When the (110) facet of orthorhombic Pt3NiS4 [Pmmm] (12.0 Å thick layer) is calculated with PBE, the specific surface energy is 0.61 J m-2. When the (010) facet of orthorhombic ZrTiSi4 [Amm2] (5.4 Å thick layer) is calculated with PBE (remark: doubtful: it includes the strain energy of another functional's geometry), the specific surface energy is 2.02 J m-2. We ran SevenNet-l3i5 (machine-learned potential) on the (001) surface of La4Y2O9 [C2/m] (8.8 Å film) and found that its specific surface energy is 0.51 J m-2. We ran RPBE on the (11-20) surface of InBP2 [R3m] (3.7 Å film) and found that its specific surface energy is 0.04 J m-2. When the (11-20) surface of AlCu [P-6m2] (5.5 Å film) is calculated with r2SCAN (remark: doubtful: the k-mesh, or the interpolation on it, may be too coarse), the specific surface energy is 1.28 J m-2. We ran optB86b-vdW on the (110) facet of cubic NiO (nickelous oxide) [Fm-3m] (4.5 Å thick layer) (remark: not the ground state; doubtful: it includes the strain energy of another functional's geometry) and found that its specific surface energy is 1.24 J m-2. When the (001) facet of Pt2Mo-type VNi2 (7.4 Å thick layer) is calculated with MACE-MPA-0 (machine-learned potential), the specific surface energy is 2.60 J m-2. We ran PBE on the (110) facet of orthorhombic CdHgS2 [Pmn2_1] (14.6 Å thick layer) and found that its specific surface energy is 0.24 J m-2. We ran LDA on the (11-20) facet of trigonal PtSeTe [P3m1] (7.8 Å thick layer) (remark: doubtful: it includes the strain energy of another functional's geometry) and found that its specific surface energy is 1.11 J m-2. When the (11-20) facet of rhombohedral GaN (gallium mononitride) [R-3m] (4.7 Å thick layer) is calculated with PBEsol, the specific surface energy is 1.46 J m-2. When the (11-20) facet of alpha-lithium aluminium oxide [R-3m] (8.4 Å thick layer) is calculated with rigid-ion Morse (force field), the specific surface energy is 2.63 J m-2. When the (100) surface of NiCu2 [Immm] (6.2 Å film) is calculated with WC (remark: doubtful: it includes the strain energy of another functional's geometry), the specific surface energy is 2.18 J m-2. We ran MACE-MPA-0 (machine-learned potential) on the (001) facet of monoclinic WTiO4 [P2/c] (7.3 Å thick layer) and found that its specific surface energy is 0.98 J m-2. We ran PBE on the (10-10) facet of α-nickel sulphide [P6_3/mmc] (14.9 Å thick layer) and found that its specific surface energy is 0.45 J m-2. We ran PBE on the (010) facet of m-zirconium(IV) oxide (7.9 Å thick layer) and found that its specific surface energy is 2.17 J m-2. As measured, ZrO2 (monoclinic, P21/c) has a mean surface energy of 2.9 J/m² (surface enthalpy, hydrated surface, averaged over facets, calorimetry on nanoparticles). When the (111) facet of α-wolfram (3.6 Å thick layer) is calculated with EAM (force field), the specific surface energy is 2.95 J m-2. When W (Im-3m) is measured, the mean surface energy is 3 J/m². We ran PBEsol on the (001) facet of orthorhombic VSi2 (vanadium disilicide) [Fddd] (12.5 Å thick layer) (remark: doubtful: it includes the strain energy of another functional's geometry) and found that its specific surface energy is 2.25 J m-2. When the (001) facet of rock salt columbium carbide [Fm-3m] (4.5 Å thick layer) is calculated with PBEsol (remark: doubtful: it includes the strain energy of another functional's geometry), the specific surface energy is 1.91 J m-2. When NbC (Fm-3m) is measured, the mean surface energy is 2.35 J/m². We ran PET-OMat-S (machine-learned potential) on the (001) surface of CoAs2 [P21/c] (8.0 Å film) and found that its specific surface energy is 0.80 J m-2. We ran RPBE on the (001) facet of monoclinic YNbO4 (yttrium orthoniobate) [P2/c] (7.9 Å thick layer) (remark: doubtful: it includes the strain energy of another functional's geometry) and found that its specific surface energy is 0.55 J m-2. We ran SevenNet-0 (machine-learned potential) on the (001) surface of CdSnO3 [Pnma] (8.3 Å film) and found that its specific surface energy is 1.04 J m-2. When the (010) facet of monoclinic Sc2S3 (discandium trisulfide) [C2/m] (10.9 Å thick layer) is calculated with vdW-DF-cx (remark: doubtful: it includes the strain energy of another functional's geometry), the specific surface energy is 0.75 J m-2. When the (100) facet of orthorhombic In2AlAs2Sb [Imm2] (8.7 Å thick layer) is calculated with SevenNet-l3i5 (machine-learned potential), the specific surface energy is 0.42 J m-2. When the (110) surface of CoFe [Pm-3m] (8.0 Å film) is calculated with LDA (remark: doubtful: it includes the strain energy of another functional's geometry), the specific surface energy is 3.12 J m-2. When the (010) facet of monoclinic TiMo2S4 [C2/m] (6.3 Å thick layer) is calculated with LDA (remark: doubtful: it includes the strain energy of another functional's geometry), the specific surface energy is 1.30 J m-2. When the (100) facet of tetragonal SnGeO4 [P-42_1m] (9.3 Å thick layer) is calculated with rigid-ion Morse (force field), the specific surface energy is 2.04 J m-2. When the (11-20) facet of δ-tungsten mononitride (8.5 Å thick layer) is calculated with PBE (remark: doubtful: it includes the strain energy of another functional's geometry), the specific surface energy is 1.74 J m-2. When the (11-20) facet of trigonal CrMnTe2 [P-3m1] (8.2 Å thick layer) is calculated with PBEsol, the specific surface energy is 0.68 J m-2. When the (11-20) facet of thallium indium sulfide-II (7.7 Å thick layer) is calculated with PBEsol, the specific surface energy is 0.36 J m-2. When the (110) facet of orthorhombic KHg2 [Imma] (4.3 Å thick layer) is calculated with LDA (remark: doubtful: it includes the strain energy of another functional's geometry), the specific surface energy is 0.44 J m-2. We ran PBEsol on the (11-20) surface of CSi3 [P3m1] (8.4 Å film) and found that its specific surface energy is 0.73 J m-2. We ran PBE on the (110) surface of fluorite-type LaH2 [Fm-3m] (4.0 Å film) (remark: doubtful: it includes the strain energy of another functional's geometry) and found that its specific surface energy is 0.82 J m-2.